## LiCo6Ge6 in P-31m, Ga_Ge (site 3 of 3), 1 out of 18
PBEsol results
density of states N(E) averaged over approximately EF ± 0.4 eV: 0.817 states/eV per atom

## Ba2ScP2 in C2/c, C_P, 1 out of 12
HSE06 results
substitutional energy: 3.30 eV

## MgSnFeF6 in C2
HSE12s results
remark: doubtful: the k-points may have missed a band edge, or a crossing of bands
calculated bandgap: 4.45 eV

## ordered WSe1.5Te0.5 in P1
HSE06+D3(BJ) results
calculated largest eigenvalue gap in the neighborhood of the Fermi level: 1.369 eV
calculated gap between the highest occupied and lowest unoccupied levels: 1.369 eV

## TiPdAl in P6_3/mmc, (10-10) surface plane, slab thickness = 11.5 Å
r²SCAN+SOC results
electron work function: 4.88 eV

## Rb4Al3InBi4H4 in P3m1
r2SCAN results
atomic volume: 28.9 Å^3/atom

## Ta4W2Mo3 in P-3m1, (10-10) surface plane, slab thickness = 11.7 Å
HSE06 results
electron work function: 4.08 eV

## ordered Ta0.625Nb0.375W in Cmm2, Hf_Ta (site 5 of 5), 20% Hf doping
r2SCAN results
density of states N(E) averaged over approximately EF ± 0.4 eV: 0.801 states/eV per atom

## In2Al3PAs4 in R3m, Ga_In (site 2 of 2), 1 out of 8
r2SCAN results
lattice constant a: 4.089 Å
c-axis lattice parameter: 50.21 Å
⟨d⟩ from the doped site to its 4 NNs: 2.443 Å
per-atom volume change ΔV/V0: -1.171 %

## MgPtAgGa in F-43m, (110) surface, 6.7 Å film
HSE06 results
calculated bandgap: 0.00 eV

## Pd3As in P1, Si_As, 1 out of 8
r2SCAN results
lattice constant a: 4.833 Å
b: 7.501 Å
c-axis lattice parameter: 7.480 Å
⟨d⟩ from the doped site to its 9 NNs: 2.489 Å
per-atom volume change ΔV/V0: -0.782 %

## Mg3ZrPt2 in Pmc21, (110) surface, 11.2 Å film
HSE06 results
remark: doubtful: it includes the strain energy of another functional's geometry
E_surf: 1.42 J/m2

## Mg14MnGa in P-6m2, Ga_Mg^{0} (next to 1 Ga, 10 Mg and 1 Mn), cell size N_atoms = 48
SCAN results
density of states N(E) averaged over approximately EF ± 0.4 eV: 0.384 states/eV per atom
spin polarization P close to the Fermi level: -14.72 %
maximum site-projected spin moment: 4.123 μ_B

## inverse perovskite Sr3SnO, Se_Sn, 1 out of 8
HSEsol results
total spin magnetic moment of the cell: 1.996 μ_B
maximum site-projected spin moment: 0.024 μ_B

## CsAuZnSe2 in Cmme
rev-vdW-DF2 results
Hill-averaged shear modulus GH: 10.65 GPa
VRH Young's modulus: 27.80 GPa
νH: 0.306

## Rh8Sn in I4/mmm, (0 0 1) surface plane, slab thickness = 3.8 Å
r2SCAN results
calculated bandgap: 0.00 eV